Calculated properties

Calculations on Al3InP4 in Amm2 (-1% isotropic strain within the (100) plane) with OFR2 yield a V/N of 21 Å³/atom.
With LDA, we obtain for ZnGeIn2O5 in P3m1 an enthalpy of formation of -1.5 eV per atom.
Calculations on Bi2Ni2SrBa3O12 in P-4m2 with PBEsol yield a density of states within about 0.4 eV of the Fermi energy of 0.588 states/eV per atom.
Calculations on Sn2Co3Sb in P4/mmm with rSCAN (remark: doubtful: it includes the strain energy of another functional's geometry) yield an enthalpy of formation of 0.3 eV per atom.
With PET-MAD-S 1.6 (machine-learned potential), we obtain for AgAu2Y3Cd2Mg in Amm2 (ordering with Amm2 symmetry, 33% of pairs unlike) an enthalpy of formation of -0.6 eV per atom.
Calculations on NiLu2S4 in Fd-3m with PET-OMat-S (machine-learned potential) (remark: not the ground state) yield a lowest optical-branch frequency at the BZ center (negative for an imaginary mode) of 44.15 1/cm.
With PBEsol, we obtain for Al4Ni3Rh in P4/mmm an enthalpy of formation of -0.8 eV per atom.
With PET-OMAD-S (machine-learned potential), we obtain for Sc2TeS in P4/mmm a V/N of 21 Å³/atom.
Calculations on Pt3Pd3W2 in C222 with r2SCAN+SOC yield a density of states within about 0.2 eV of the Fermi energy of 0.605 states/eV per atom.
With HSE06, we obtain for Hf3Si in Cmcm a density of states within about 0.2 eV of the Fermi energy of 0.338 states/eV per atom.
With r2SCAN, we obtain for Gd9ZnGa2 in Cmmm a V/N of 29 Å³/atom.
With rev-vdW-DF2, we obtain for PdPt5S12 in C2/m (uniaxial strain ε = +1.6% along [100]) an electron effective mass of 0.29 m_0.